Within MACE-MPA-0 (machine-learned potential), Sn₂CoNi₉ [P4/mmm, no. 123] is found to have an elastic tensor component C44 of 105.7 GPa, a Poisson's ratio (Hill) of 0.301, a longitudinal acoustic velocity (polycrystalline average) of 5.580 km s⁻¹, a shear sound speed (polycrystalline) of 2.979 km s⁻¹ and a Debye characteristic temperature from elastic data of 430.1 K.

Within LDA, Ag3Cu2NiSn2 [R3m] (at 12 GPa) is found to have a mean density of states in a window of roughly ±0.2 eV centred on EF of 0.294 states/eV per atom.

Within HSE06, ScPtCuGa [F-43m] (remark: doubtful: it includes the strain energy of another functional's geometry) is found to have an enthalpy of formation of -0.83 eV per atom.

Within HSE06, HfZrMo₄O₁₆ [C2/m, no. 12] is found to have a calculated band gap of 4.22 eV.

Within CHGNet 0.3.0 (machine-learned potential), Ba2La2ZnW2O12 [R-3] is found to have a GH of 33.94 GPa, a Hill-averaged Young's modulus of 90.00 GPa, an elastic tensor component C11 of 147.4 GPa, an elastic tensor component C12 of 76.79 GPa, an elastic tensor component C13 of 55.68 GPa and an elastic tensor component C33 of 115.9 GPa.

VMnIrNi [Pmmm, no. 47] was studied in LDA, where its mean density of states in a window of roughly ±0.2 eV centred on EF equals 0.705 states/eV per atom, its mean Fermi speed equals 3.628 10⁵ m/s, its spin polarisation near the Fermi level equals -5.13 %, its GH equals 161.0 GPa, its Hill-averaged Young's modulus equals 405.6 GPa and its maximum atom-resolved spin moment equals 1.297 μ_B.

LaNi2TaO6 [R3] was studied in AM05+SOC, where its magnetic moment per atom equals 0.00 μB/atom.

TiNb2Ru4Al [R3m] (R3m order with 25% unlike pairs) was studied in SG4 (remark: doubtful: it includes the strain energy of another functional's geometry), where its enthalpy of formation equals -0.54 eV per atom.

BaPbAl₄Se₄Te₄ [C222, no. 21] was studied in N12, where its average volume per atom equals 30.3 Å3/atom.

Within SCAN, TiBr₂I₂ [Cmmm, no. 65] (+3.6% shear strain between [001] and [100]) is found to have a reciprocal of the direction-averaged inverse hole effective mass of 1.552 m₀.

C4H9N5 [C2/c] (-1.5% biaxial strain in the (001) plane) was studied in HSE06+D3, where its calculated min. direct gap equals 6.968 eV, its strain energy per atom equals 0.627 meV per atom and its mean biaxial stress (tension positive) equals -0.550 GPa.

Within GW (G0W0 from r²SCAN), Sr₂Al₂Se₅ [Ima2, no. 46] is found to have a calculated band gap of 1.39 eV.

Within PBEsol, Fe₅BGe₂ [I4/mcm, no. 140] (+3% biaxial strain in the (100) plane) (remark: doubtful) is found to have a strain energy per atom of 16.53 meV per atom.

Within PBEsol, GaVO₄ [Pnc2, no. 30] (remark: doubtful) is found to have an effective mass of electrons of 2.00 m₀.

Within PBEsol, FePdCu₂ [I4̄m2, no. 119] (spins parallel) is found to have a magnetic moment per atom of 0.82 μB/atom.

Ta₇Pt₆ [R3̄m, no. 166] (-1.5% uniaxial strain along [11-20]) was studied in EAM (force field), where its average volume per atom equals 17.3 Å3/atom.